Computed values

Compound	Theory	Remark	Energy per atom to bury the first monolayer under the substrate's top layer [eV]
coherent epitaxial V film on Ru(0001)	rev-vdW-DF2	the same calculation in r2SCAN+rVV10 missed its lab check on wetting; a layer relaxed to another structure in this method	-0.52
coherent epitaxial Pd film on Pt(100)	r2SCAN+rVV10	this method missed its lab check on wetting; the program warned about an electronic state	0.12
coherent epitaxial Zr film on W(100)	RPBE	the same calculation in r2SCAN+rVV10 missed its lab check on wetting; the program warned about an electronic state	2.15